Computed values

[r²SCAN] chromium germanium carbide in Pmmn, No. 59: density = 6.54 g/cm^3, E_hull (compound itself excluded from the hull) = 122 meV atom⁻¹, cohesive energy = 4.54 eV atom⁻¹, total DOS at the Fermi energy = 0.61 per eV per atom; vs experimental value: Cr2GeC (P63/mmc): density = 6.88 g/cm³ (theoretical density from lattice parameters)
[r²SCAN] Y2LaO4 in R-3m, No. 166: calculated VBM–CBM gap = 0.0 eV